{"formula": "Si7C", "sg": "P-43m", "xc": "DFT (LDA)", "electronic density of states near the Fermi level (within about 0.4 eV) [states/eV per atom]": 0.088}
{"formula": "ordered SbSn0.75Ge1.25", "sg": "P2", "xc": "DFT (PBEsol)", "electronic density of states near the Fermi level (within about 0.4 eV) [states/eV per atom]": 0.456}
{"formula": "ordered Sn0.5Ge0.3Si0.2", "sg": "Cm", "case": "Al substitutional on Ge (AlGe) (next to 2 Si and 2 Sn), 16.7% Al", "xc": "rSCAN", "electronic density of states near the Fermi level (within about 0.4 eV) [states/eV per atom]": 0.150}
{"formula": "NiPd5", "sg": "P-3m1", "case": "Li substitutional on Pd (LiPd) (site 1 of 3), 1 in 20", "xc": "DFT (PBE)", "electronic density of states near the Fermi level (within about 0.4 eV) [states/eV per atom]": 1.382, "degree of spin polarisation around E_F [%]": -35.24, "largest single-site spin moment (m_max) [μ_B]": 0.963}
{"formula": "fluorite-type PtSn2", "sg": "Fm-3m", "case": "Bi substituting for Sn, 1 in 16", "xc": "DFT (PBE)", "electronic density of states near the Fermi level (within about 0.4 eV) [states/eV per atom]": 0.406}
{"formula": "WTaS2Se2", "sg": "P3m1", "xc": "optB88-vdW", "electronic density of states near the Fermi level (within about 0.4 eV) [states/eV per atom]": 0.368}
{"formula": "NbPt2Si3", "sg": "Pmc21", "case": "Ti substituting for Nb, 1 in 4", "xc": "DFT (r2SCAN)", "electronic density of states near the Fermi level (within about 0.4 eV) [states/eV per atom]": 0.329}
{"formula": "η-carbide-type Pd2Zr4O", "xc": "RPBE", "remark": "doubtful", "electronic density of states near the Fermi level (within about 0.4 eV) [states/eV per atom]": 0.977}
{"formula": "SnSi2Ge3", "sg": "P3m1", "xc": "LDA+SOC", "electronic density of states near the Fermi level (within about 0.4 eV) [states/eV per atom]": 0.098}
{"formula": "Ni3Co", "sg": "I4/mmm", "case": "neutral Co on the Ni site (CoNi) (site 1 of 2), 32-atom cell", "xc": "DFT (PBEsol)", "electronic density of states near the Fermi level (within about 0.4 eV) [states/eV per atom]": 1.298, "degree of spin polarisation around E_F [%]": -66.64, "total magnetization of the cell [μ_B]": 29.47, "largest single-site spin moment (m_max) [μ_B]": 1.707}
{"formula": "ω-titanium", "case": "neutral Ti self-interstitial (Ti_i), 36-atom cell", "xc": "DFT (r2SCAN)", "electronic density of states near the Fermi level (within about 0.4 eV) [states/eV per atom]": 1.007}
{"formula": "ordered PtS0.4Se1.6", "sg": "P1", "case": "vanadium substitutional on Pt (site 1 of 5), 1 in 10", "xc": "rVV10", "electronic density of states near the Fermi level (within about 0.4 eV) [states/eV per atom]": 0.302, "degree of spin polarisation around E_F [%]": 31.34, "total magnetization of the cell [μ_B]": 1.532, "largest single-site spin moment (m_max) [μ_B]": 1.369}
{"formula": "SnGeSi", "sg": "P3m1", "case": "neutral missing Ge atom (VGe) (next to 4 Si), 24-atom cell", "xc": "DFT (PBEsol)", "electronic density of states near the Fermi level (within about 0.4 eV) [states/eV per atom]": 0.242}
{"formula": "VMo2WS8", "sg": "Cm", "xc": "optB88-vdW", "electronic density of states near the Fermi level (within about 0.4 eV) [states/eV per atom]": 0.244}
{"formula": "tetragonal chromium monoboride", "xc": "DFT (r2SCAN)", "electronic density of states near the Fermi level (within about 0.4 eV) [states/eV per atom]": 0.585}
{"formula": "Si2CGe", "sg": "P-4m2", "xc": "DFT (r2SCAN)", "electronic density of states near the Fermi level (within about 0.4 eV) [states/eV per atom]": 0.117}
{"formula": "Hf2SiAs3", "sg": "P-4m2", "case": "P substitutional on As (PAs) (8-fold site), 1 in 12", "xc": "rev-vdW-DF2", "electronic density of states near the Fermi level (within about 0.4 eV) [states/eV per atom]": 0.295}
{"formula": "PtPBr", "sg": "P3m1", "xc": "r2SCAN+rVV10", "electronic density of states near the Fermi level (within about 0.4 eV) [states/eV per atom]": 0.089}
{"formula": "In4GaSb5", "sg": "R3m", "case": "neutral Ga interstitial, 30-atom cell", "xc": "DFT (r2SCAN)", "remark": "doubtful", "electronic density of states near the Fermi level (within about 0.4 eV) [states/eV per atom]": 0.129}
{"formula": "3R-NbS2", "sg": "R3m", "case": "Sb substituting for Nb, 8.33% Sb", "xc": "DFT (r2SCAN)", "electronic density of states near the Fermi level (within about 0.4 eV) [states/eV per atom]": 0.475}
{"formula": "ScLu3S4", "sg": "Pm-3m", "case": "neutral missing Sc atom (VSc), 32-atom cell", "xc": "r2SCAN+SOC", "electronic density of states near the Fermi level (within about 0.4 eV) [states/eV per atom]": 0.397}
{"formula": "WTa4C5", "sg": "Immm", "xc": "DFT (PBE)", "electronic density of states near the Fermi level (within about 0.4 eV) [states/eV per atom]": 0.351}
{"formula": "rhombohedral Bi", "sg": "R-3m", "case": "Sn substituting for Bi, 12.5% Sn", "xc": "DFT (r2SCAN)", "electronic density of states near the Fermi level (within about 0.4 eV) [states/eV per atom]": 0.326}
{"formula": "CuPd2Li", "sg": "Fm-3m", "case": "Fe substitutional on Pd (FePd), 1 in 16", "xc": "DFT (PBE)", "electronic density of states near the Fermi level (within about 0.4 eV) [states/eV per atom]": 0.534, "degree of spin polarisation around E_F [%]": -29.42, "total magnetization of the cell [μ_B]": 3.925, "largest single-site spin moment (m_max) [μ_B]": 3.190}
{"formula": "WTi3C2", "sg": "Ima2", "xc": "DFT (PBE)", "electronic density of states near the Fermi level (within about 0.4 eV) [states/eV per atom]": 0.698}
{"formula": "ordered Si0.5Ge0.25Sn0.25", "sg": "R3m", "xc": "LAK", "electronic density of states near the Fermi level (within about 0.4 eV) [states/eV per atom]": 0.033}
{"formula": "rock-salt hafnium nitride", "case": "S substitutional on N (SN), 1 in 16", "xc": "DFT (PBE)", "electronic density of states near the Fermi level (within about 0.4 eV) [states/eV per atom]": 0.306}
{"formula": "Sn2Au", "sg": "Pbca", "case": "Ga substitutional on Sn (GaSn) (site 1 of 2), 1 in 16", "xc": "DFT (PBE)", "remark": "doubtful: the average over energy may be far from the value at the Fermi level itself, and can even change the other way", "electronic density of states near the Fermi level (within about 0.4 eV) [states/eV per atom]": 0.346}
{"formula": "Ta4NbN5", "sg": "Amm2", "case": "O substituting for N (site 4 of 5), 20% O", "xc": "DFT (r2SCAN)", "electronic density of states near the Fermi level (within about 0.4 eV) [states/eV per atom]": 0.243}
{"formula": "Si3CGe2", "sg": "Cm", "case": "As substitutional on Ge (AsGe) (site 4 of 4), 12.5% As", "xc": "DFT (r2SCAN)", "electronic density of states near the Fermi level (within about 0.4 eV) [states/eV per atom]": 0.116}
{"formula": "ordered Ge0.75Sn0.25", "sg": "C2/m", "xc": "DFT (PBEsol)", "electronic density of states near the Fermi level (within about 0.4 eV) [states/eV per atom]": 0.127}
{"formula": "Al3AuLa", "sg": "I4mm", "case": "neutral N in an interstitial position (N_i), 25-atom cell", "xc": "SCAN", "electronic density of states near the Fermi level (within about 0.4 eV) [states/eV per atom]": 0.313}